r2SCAN meta-GGA gives amorphous Zn78In17Si5 oxide (remark: a learned potential made the glass) a static dielectric constant of 12.1. r2SCAN meta-GGA gives a-Ga₂₅Ge₄₀Te₅Se₃₀ (at.%) (remark: a learned potential made the glass) a static dielectric constant of 17.9. r2SCAN meta-GGA gives amorphous Si oxynitride with 86% N (remark: a learned potential made the glass) a static dielectric constant of 8.15.